First-principles data

Compound; System; Method; Remark; Result
alpha-cristobalite SiO2 (101) surface carrying 4.9 × 10¹⁴ single silanols/cm²; gain peak (mostly the antisymmetric C-H stretch of CH3 bonded to O) in the infrared difference spectrum (after less before, reacting groups only, field normal to the surface, 20 cm-1 line width) of the step O-H* + Si(nPr)(OMe)3 → O-Si(OMe)3* + C3H8, cell covering 1.6 square nanometres; r2SCAN+rVV10; "such values missed their lab check in r2SCAN+rVV10; the product may have lower forms"; harmonic frequency 3110 1/cm
β-Si3N4(0001) with NH2 and NH coverages of 6.0 and 6.0 nm⁻²; "band of the Hf-N stretch of NH bonded to Hf and N (mixed with the rock of NH2 bonded to Hf and Si; one mode per cell) at the reacting site after the step N-HfCl3* + N2H4 → N-HfCl2(NHNH2)* + HCl (earlier: HfCl4 binds at N-H and loses Cl as HCl), cell covering 1.5 square nanometres"; GGA-PBEsol; "such values missed their lab check in r2SCAN+rVV10; the product may have lower forms; less sure, as it couples to atoms that were held"; harmonic frequency 464 1/cm
hydroxylated α-Al2O3(0001) surface with 15.3 bridging OH groups per nm²; band of the symmetric C-H stretch of CH3 bonded to Al (5 modes per cell) at the reacting site after the step O-SiMe3* + Al2Me6 → O-Al2Me5* + SiMe4 (earlier: SiMe3(NMe2) binds at O-H and loses NMe2 as HNMe2), cell covering 1.4 square nanometres; rev-vdW-DF2; "such values missed their lab check in r2SCAN+rVV10; the product may have lower forms"; intensity-weighted mean harmonic frequency 2898 1/cm
hydroxylated monoclinic HfO2(-111), with 2.3 terminal OH and 2.3 bridging OH per nm²; "band of the torsion of OH bonded to Hf (mixed with the motion of the slab's own bonds; one mode per cell) at the reacting site before the step O-H* + SiCl4 → O-SiCl3* + HCl, 1.3 nm² cell"; rev-vdW-DF2; "such values missed their lab check in r2SCAN+rVV10; less sure, as it couples to atoms that were held"; harmonic frequency 544 1/cm